Computed values

When Ba2InGa2 intermetallic (No. 15) is calculated with DFT-r2SCAN, the mean Bader basin volume (Ba) is 30.4 Å³, the mean Bader basin volume (In) is 37.7 Å³ and the mean Bader basin volume (Ga) is 31.0 Å³.
When Zr6FeIn2 intermetallic (No. 189) is calculated with DFT-r2SCAN, the mean Bader basin volume (Zr) is 19.0 Å³, the mean Bader basin volume (Fe) is 22.2 Å³ and the mean Bader basin volume (In) is 29.6 Å³.
When SrRu4B4 (P42/n) is calculated with DFT-r2SCAN, the mean Bader basin volume (Sr) is 16.4 Å³, the mean Bader basin volume (Ru) is 15.5 Å³ and the mean Bader basin volume (B) is 8.9 Å³.
We ran r2SCAN+rVV10 on Hg4Br (C2/m) and found that its mean Bader basin volume (Hg) is 26.0 Å³ and its mean Bader basin volume (Br) is 30.7 Å³.
When SbSeBr (No. 62) is calculated with r2SCAN+rVV10, the mean Bader basin volume (Sb) is 23.8 Å³, the mean Bader basin volume (Se) is 30.8 Å³ and the mean Bader basin volume (Br) is 33.3 Å³.
We ran DFT-r2SCAN on YRh2Ga2 intermetallic (No. 129) and found that its mean Bader basin volume (Y) is 15.7 Å³, its mean Bader basin volume (Rh) is 21.6 Å³ and its mean Bader basin volume (Ga) is 14.9 Å³.
When Y3InAl3 intermetallic (No. 12) is calculated with DFT-r2SCAN, the mean Bader basin volume (Y) is 18.7 Å³, the mean Bader basin volume (In) is 32.2 Å³ and the mean Bader basin volume (Al) is 27.7 Å³.
When V3WCr (C2/m) is calculated with DFT-r2SCAN, the mean Bader basin volume (V) is 12.1 Å³, the mean Bader basin volume (W) is 18.0 Å³ and the mean Bader basin volume (Cr) is 12.5 Å³.
We ran DFT-r2SCAN on Pu5Ir3 intermetallic (No. 140) and found that its mean Bader basin volume (Pu) is 20.7 Å³ and its mean Bader basin volume (Ir) is 25.4 Å³.
We ran r2SCAN+rVV10 on InMo3Se3 (indium molybdenum selenide) (No. 176) and found that its mean Bader basin volume (In) is 26.5 Å³, its mean Bader basin volume (Mo) is 14.4 Å³ and its mean Bader basin volume (Se) is 27.9 Å³.
When Cs3CuTeS9 (No. 64) is calculated with r2SCAN+rVV10, the mean Bader basin volume (Cs) is 37.2 Å³, the mean Bader basin volume (Cu) is 13.6 Å³, the mean Bader basin volume (Te) is 26.3 Å³ and the mean Bader basin volume (S) is 28.6 Å³.
When La5SbS4 (No. 139) is calculated with r2SCAN+rVV10, the mean Bader basin volume (La) is 23.2 Å³, the mean Bader basin volume (Sb) is 38.0 Å³ and the mean Bader basin volume (S) is 29.7 Å³.
When Ba6AgAu intermetallic (No. 148) is calculated with DFT-r2SCAN, the mean Bader basin volume (Ba) is 54.2 Å³, the mean Bader basin volume (Ag) is 57.0 Å³ and the mean Bader basin volume (Au) is 56.9 Å³.
When Tl2USb2S6 (No. 2) is calculated with r2SCAN+rVV10, the mean Bader basin volume (Tl) is 30.2 Å³, the mean Bader basin volume (U) is 19.9 Å³, the mean Bader basin volume (Sb) is 22.8 Å³ and the mean Bader basin volume (S) is 30.0 Å³.
When Li2Cr2O7·2H2O (C2/c) is calculated with DFT-r2SCAN, the mean Bader basin volume (Li) is 3.2 Å³, the mean Bader basin volume (Cr) is 7.3 Å³, the mean Bader basin volume (O) is 16.9 Å³ and the mean Bader basin volume (H) is 1.9 Å³.
We ran r2SCAN+rVV10 on C11H15NO3 (P-1) and found that its mean Bader basin volume (C) is 8.5 Å³, its mean Bader basin volume (H) is 6.1 Å³, its mean Bader basin volume (O) is 15.7 Å³ and its mean Bader basin volume (N) is 13.6 Å³.
We ran DFT-r2SCAN on Ba2CaAlGe2 (Ibam) and found that its mean Bader basin volume (Ba) is 33.8 Å³, its mean Bader basin volume (Ca) is 15.6 Å³, its mean Bader basin volume (Al) is 13.4 Å³ and its mean Bader basin volume (Ge) is 43.0 Å³.
We ran r2SCAN+rVV10 on Sb2S3 (No. 2) and found that its mean Bader basin volume (Sb) is 25.0 Å³ and its mean Bader basin volume (S) is 30.0 Å³.
When Sc6CuAl3 (P21/m) is calculated with DFT-r2SCAN, the mean Bader basin volume (Sc) is 13.6 Å³, the mean Bader basin volume (Cu) is 28.6 Å³ and the mean Bader basin volume (Al) is 29.8 Å³.
When Bi(HSO4)3 (No. 173) is calculated with DFT-r2SCAN, the mean Bader basin volume (Bi) is 16.4 Å³, the mean Bader basin volume (H) is 1.7 Å³, the mean Bader basin volume (S) is 3.5 Å³ and the mean Bader basin volume (O) is 15.6 Å³.
When CsCoVF6 (cesium cobalt vanadium fluoride) (No. 2) is calculated with r2SCAN+U, the mean Bader basin volume (Cs) is 38.3 Å³, the mean Bader basin volume (Co) is 9.1 Å³, the mean Bader basin volume (V) is 7.7 Å³ and the mean Bader basin volume (F) is 14.6 Å³.
When Ti6ZnTe2 (P-62m) is calculated with DFT-r2SCAN, the mean Bader basin volume (Ti) is 13.4 Å³, the mean Bader basin volume (Zn) is 21.3 Å³ and the mean Bader basin volume (Te) is 29.9 Å³.
We ran r2SCAN+rVV10 on La3Pt3Bi4 intermetallic (No. 220) and found that its mean Bader basin volume (La) is 22.1 Å³, its mean Bader basin volume (Pt) is 25.6 Å³ and its mean Bader basin volume (Bi) is 30.0 Å³.
We ran DFT-r2SCAN on Ti4C3N (No. 221) and found that its mean Bader basin volume (Ti) is 7.7 Å³, its mean Bader basin volume (C) is 12.4 Å³ and its mean Bader basin volume (N) is 11.5 Å³.
When MgCr3(SO4)6 (No. 1) is calculated with r2SCAN+U, the mean Bader basin volume (Mg) is 5.3 Å³, the mean Bader basin volume (Cr) is 7.5 Å³, the mean Bader basin volume (S) is 3.5 Å³ and the mean Bader basin volume (O) is 15.4 Å³.
When MnFeAl2 intermetallic (No. 47) is calculated with DFT-r2SCAN, the mean Bader basin volume (Mn) is 15.7 Å³, the mean Bader basin volume (Fe) is 18.3 Å³ and the mean Bader basin volume (Al) is 9.5 Å³.
When KHo(CO3)2 (C2/c) is calculated with DFT-r2SCAN, the mean Bader basin volume (K) is 19.1 Å³, the mean Bader basin volume (Ho) is 12.6 Å³, the mean Bader basin volume (C) is 3.1 Å³ and the mean Bader basin volume (O) is 15.1 Å³.
We ran r2SCAN+rVV10 on K3Sn5Cl3F10 (No. 63) and found that its mean Bader basin volume (K) is 18.6 Å³, its mean Bader basin volume (Sn) is 22.8 Å³, its mean Bader basin volume (Cl) is 31.2 Å³ and its mean Bader basin volume (F) is 14.7 Å³.
We ran DFT-r2SCAN on Sr3Au2Zn2P4 (P-3m1) and found that its mean Bader basin volume (Sr) is 18.4 Å³, its mean Bader basin volume (Au) is 25.4 Å³, its mean Bader basin volume (Zn) is 15.6 Å³ and its mean Bader basin volume (P) is 26.6 Å³.
When ZnNi2Se3 (zinc nickel selenide) (No. 164) is calculated with DFT-r2SCAN, the mean Bader basin volume (Zn) is 15.5 Å³, the mean Bader basin volume (Ni) is 11.8 Å³ and the mean Bader basin volume (Se) is 21.9 Å³.
We ran DFT-r2SCAN on Y2RhPtGa4 intermetallic (No. 38) and found that its mean Bader basin volume (Y) is 15.1 Å³, its mean Bader basin volume (Rh) is 21.9 Å³, its mean Bader basin volume (Pt) is 24.5 Å³ and its mean Bader basin volume (Ga) is 17.3 Å³.
We ran DFT-r2SCAN on Ba4InNbO8 (barium indium niobium oxide) (No. 65) and found that its mean Bader basin volume (Ba) is 23.9 Å³, its mean Bader basin volume (In) is 11.2 Å³, its mean Bader basin volume (Nb) is 8.7 Å³ and its mean Bader basin volume (O) is 14.5 Å³.